Computed values

Ba5PtAg2O (space group Cmc21); r2SCAN; electrons per atom (filled shells, Ba 5p) 5.9; band centre from the Fermi level (filled shells, Ba 5p) -14.13 eV; electrons per atom (filled shells, Pt 5d) 9.5; band centre from the Fermi level (filled shells, Pt 5d) -2.97 eV; electrons per atom (filled shells, Ag 4d) 9.9; band centre from the Fermi level (filled shells, Ag 4d) -4.83 eV
Zr2Ta4Ga3C3 (space group C2/c); r2SCAN; electrons per atom (filled shells, Ga 4p) 2.3; band centre from the Fermi level (filled shells, Ga 4p) -3.28 eV; electrons per atom (filled shells, C 2p) 3.2; band centre from the Fermi level (filled shells, C 2p) -4.72 eV
TlAgSnF6 (space group P312); r2SCAN; electrons per atom (filled shells, Tl 6s) 1.9; band centre from the valence band top (filled shells, Tl 6s) -2.21 eV; electrons per atom (filled shells, Tl 6p) 0.3; band centre from the valence band top (filled shells, Tl 6p) -3.95 eV; electrons per atom (filled shells, Ag 4d) 10; band centre from the valence band top (filled shells, Ag 4d) -0.51 eV
TlEuS2 (space group R-3m); r2SCAN+rVV10; electrons per atom (filled shells, S 3p) 4.6; band centre from the Fermi level (filled shells, S 3p) -1.89 eV
RuIr5Ga6 (space group Immm); r2SCAN; electrons per atom (filled shells, Ru 4d) 7.5; band centre from the Fermi level (filled shells, Ru 4d) -2.71 eV; electrons per atom (filled shells, Ir 5d) 8.1; band centre from the Fermi level (filled shells, Ir 5d) -3.54 eV; electrons per atom (filled shells, Ga 4s) 1.0; band centre from the Fermi level (filled shells, Ga 4s) -8.57 eV
Y3MnTe (space group P21/m); r2SCAN+rVV10; electrons per atom (filled shells, Te 5p) 4.4; band centre from the Fermi level (filled shells, Te 5p) -4.35 eV
SbBr11 (space group P-1); r2SCAN+rVV10; electrons per atom (filled shells, Sb 5s) 1.4; band centre from the valence band top (filled shells, Sb 5s) -10.01 eV; electrons per atom (filled shells, Sb 5p) 2.4; electrons per atom (filled shells, Br 4p) 5.1; band centre from the valence band top (filled shells, Br 4p) -1.86 eV
Ag5F (space group Cmmm); r2SCAN; electrons per atom (filled shells, Ag 4d) 9.9; band centre from the Fermi level (filled shells, Ag 4d) -4.32 eV; electrons per atom (filled shells, F 2p) 5.7; band centre from the Fermi level (filled shells, F 2p) -5.00 eV
GaCr3Se5 (space group C2/m); r2SCAN; electrons per atom (filled shells, Ga 4s) 1.9; band centre from the valence band top (filled shells, Ga 4s) -4.47 eV; electrons per atom (filled shells, Ga 4p) 1.0; electrons per atom (filled shells, Cr 3d) 4.7; band centre from the valence band top (filled shells, Cr 3d) -2.57 eV; electrons per atom (filled shells, Se 4p) 4.6
Mg4Ni5Sn6 (space group R3m); r2SCAN; electrons per atom (filled shells, Ni 3d) 9.0; band centre from the Fermi level (filled shells, Ni 3d) -1.80 eV; electrons per atom (filled shells, Sn 5s) 1.6; band centre from the Fermi level (filled shells, Sn 5s) -7.54 eV; electrons per atom (filled shells, Sn 5p) 3.2; band centre from the Fermi level (filled shells, Sn 5p) -2.99 eV
NbO2 (space group P21/c); r2SCAN; electrons per atom (filled shells, Nb 4d) 2.8; band centre from the valence band top (filled shells, Nb 4d) -4.58 eV; electrons per atom (filled shells, O 2p) 4.9; band centre from the valence band top (filled shells, O 2p) -5.12 eV
SrLaMnO4 (space group I4mm); r2SCAN+U; electrons per atom (filled shells, La 5d) 1.2; band centre from the Fermi level (filled shells, La 5d) -3.88 eV; electrons per atom (filled shells, La 4f) 0.2; band centre from the Fermi level (filled shells, La 4f) -3.08 eV; electrons per atom (filled shells, Mn 3d) 4.9; band centre from the Fermi level (filled shells, Mn 3d) -4.33 eV
Zr3RhPt2Zn3 (space group P-62m); r2SCAN; electrons per atom (filled shells, Zr 4d) 3.2; band centre from the Fermi level (filled shells, Zr 4d) -2.56 eV; electrons per atom (filled shells, Rh 4d) 8.6; band centre from the Fermi level (filled shells, Rh 4d) -2.60 eV; electrons per atom (filled shells, Pt 5d) 8.9; band centre from the Fermi level (filled shells, Pt 5d) -4.09 eV
CaLuAl3O7 (space group P21); r2SCAN; electrons per atom (filled shells, O 2p) 5.2; band centre from the valence band top (filled shells, O 2p) -1.97 eV
KLiTmF5 (space group P21/c); r2SCAN; electrons per atom (filled shells, K 3p) 6.0; band centre from the valence band top (filled shells, K 3p) -9.05 eV; electrons per atom (filled shells, Tm 5d) 1.0; band centre from the valence band top (filled shells, Tm 5d) -2.04 eV; electrons per atom (filled shells, F 2p) 5.7; band centre from the valence band top (filled shells, F 2p) -1.15 eV
C30H36Br2N2O4 (space group P-1); r2SCAN+rVV10; electrons per atom (filled shells, N 2p) 3.3; band centre from the valence band top (filled shells, N 2p) -5.36 eV; electrons per atom (filled shells, Br 4p) 5.0; band centre from the valence band top (filled shells, Br 4p) -2.09 eV
CuAlCr4Se8 (space group F-43m); r2SCAN; electrons per atom (filled shells, Cu 3d) 9.7; band centre from the valence band top (filled shells, Cu 3d) -1.70 eV; electrons per atom (filled shells, Al 3p) 1.6; electrons per atom (filled shells, Cr 3d) 4.7; band centre from the valence band top (filled shells, Cr 3d) -2.24 eV; electrons per atom (filled shells, Se 4p) 4.7
Y2WCrSi2C (space group Cm); r2SCAN; electrons per atom (filled shells, Y 4d) 2.1; electrons per atom (filled shells, W 5d) 5.0; band centre from the Fermi level (filled shells, W 5d) -2.82 eV; electrons per atom (filled shells, Cr 3d) 5.1; band centre from the Fermi level (filled shells, Cr 3d) -2.04 eV; electrons per atom (filled shells, Si 3p) 3.0
Hf2TaFe5B2 (space group P4/mbm); r2SCAN; electrons per atom (filled shells, Hf 5d) 3.1; band centre from the Fermi level (filled shells, Hf 5d) -2.73 eV; electrons per atom (filled shells, Ta 5d) 4.0; band centre from the Fermi level (filled shells, Ta 5d) -2.81 eV; electrons per atom (filled shells, Fe 3d) 6.9; band centre from the Fermi level (filled shells, Fe 3d) -1.92 eV
TaRuRhGe (space group I-4m2); r2SCAN; electrons per atom (filled shells, Ta 5d) 3.8; band centre from the Fermi level (filled shells, Ta 5d) -3.73 eV; electrons per atom (filled shells, Ru 4d) 7.4; band centre from the Fermi level (filled shells, Ru 4d) -2.98 eV; electrons per atom (filled shells, Rh 4d) 8.3; band centre from the Fermi level (filled shells, Rh 4d) -3.53 eV
Ni3Al2B2 (space group Cmmm); r2SCAN; electrons per atom (filled shells, Ni 3d) 8.8; band centre from the Fermi level (filled shells, Ni 3d) -2.79 eV; electrons per atom (filled shells, Al 3p) 2.3; band centre from the Fermi level (filled shells, Al 3p) -4.84 eV; electrons per atom (filled shells, B 2p) 2.7; band centre from the Fermi level (filled shells, B 2p) -6.10 eV
CaV2O4 (space group C2221); r2SCAN+U; electrons per atom (filled shells, V 3d) 3.2; band centre from the valence band top (filled shells, V 3d) -2.49 eV; electrons per atom (filled shells, O 2p) 5.1; band centre from the valence band top (filled shells, O 2p) -4.28 eV
Ce2ThSi6 (space group P6/mmm); r2SCAN; electrons per atom (filled shells, Th 5f) 0.6; band centre from the Fermi level (filled shells, Th 5f) -1.39 eV; electrons per atom (filled shells, Si 3p) 2.7; band centre from the Fermi level (filled shells, Si 3p) -3.95 eV
ScCo3Ge2 (space group C2/m); r2SCAN; electrons per atom (filled shells, Sc 3d) 1.9; band centre from the Fermi level (filled shells, Sc 3d) -2.22 eV; electrons per atom (filled shells, Co 3d) 7.9; band centre from the Fermi level (filled shells, Co 3d) -2.27 eV; electrons per atom (filled shells, Ge 4s) 1.4; band centre from the Fermi level (filled shells, Ge 4s) -9.50 eV
Zr3Pd3In2Al (space group Amm2); r2SCAN; electrons per atom (filled shells, Zr 4d) 2.9; band centre from the Fermi level (filled shells, Zr 4d) -2.35 eV; electrons per atom (filled shells, Pd 4d) 9.2; band centre from the Fermi level (filled shells, Pd 4d) -4.04 eV; electrons per atom (filled shells, In 5s) 1.1; band centre from the Fermi level (filled shells, In 5s) -6.30 eV
Co9Ge4B2 (space group I-42m); r2SCAN; electrons per atom (filled shells, Co 3d) 7.9; band centre from the Fermi level (filled shells, Co 3d) -2.08 eV; electrons per atom (filled shells, Ge 4s) 1.4; band centre from the Fermi level (filled shells, Ge 4s) -9.65 eV; electrons per atom (filled shells, Ge 4p) 3.0; band centre from the Fermi level (filled shells, Ge 4p) -4.34 eV
NiMnO2(OH) (space group Cmc21); r2SCAN+U; electrons per atom (filled shells, Ni 3d) 8.2; band centre from the valence band top (filled shells, Ni 3d) -3.05 eV; electrons per atom (filled shells, Mn 3d) 4.9; band centre from the valence band top (filled shells, Mn 3d) -3.26 eV; electrons per atom (filled shells, O 2p) 5.1; band centre from the valence band top (filled shells, O 2p) -3.57 eV
ZrNiGa5 (space group P4/mmm); r2SCAN; electrons per atom (filled shells, Ga 4p) 2.1; band centre from the Fermi level (filled shells, Ga 4p) -4.35 eV
In2Se3 (space group R-3c); r2SCAN+rVV10; electrons per atom (filled shells, In 5s) 1.0; band centre from the Fermi level (filled shells, In 5s) -5.59 eV; electrons per atom (filled shells, In 5p) 1.6; electrons per atom (filled shells, Se 4p) 4.5; band centre from the Fermi level (filled shells, Se 4p) -2.07 eV
C18H15F3O2S2 (space group P-1); r2SCAN+rVV10; electrons per atom (filled shells, C 2p) 2.7; band centre from the valence band top (filled shells, C 2p) -5.17 eV; electrons per atom (filled shells, H 1s) 0.6; band centre from the valence band top (filled shells, H 1s) -5.87 eV; electrons per atom (filled shells, O 2p) 4.6; band centre from the valence band top (filled shells, O 2p) -4.69 eV
Li2USe3 (space group C2/m); r2SCAN; electrons per atom (filled shells, U 6d) 2.4; electrons per atom (filled shells, U 5f) 2.9; band centre from the Fermi level (filled shells, U 5f) -1.05 eV; electrons per atom (filled shells, Se 4p) 4.7; band centre from the Fermi level (filled shells, Se 4p) -2.83 eV
C6H24Ba2N2NiO24 (space group P-1); r2SCAN+U+rVV10; electrons per atom (filled shells, Ba 5p) 6.0; band centre from the valence band top (filled shells, Ba 5p) -10.17 eV; electrons per atom (filled shells, Ni 3d) 8.2; band centre from the valence band top (filled shells, Ni 3d) -2.15 eV; electrons per atom (filled shells, C 2p) 2.2; band centre from the valence band top (filled shells, C 2p) -5.52 eV